DFT results

r2SCAN+rVV10 run on amorphous Al2O3 with 7.2 F per nm², F atom (bonded to Xe) of intact adsorbed XeF2, coverage 0.90 per nm² (remark: one small patch, and a learned potential made the glass; the surface is metastable, as it has a lower form; at best metastable, as a reacted form is lower) finished: length of the F–Xe bond = 1.93 Å, vertical distance above the highest heavy atom of the adsorbate-free surface = 1.8 Å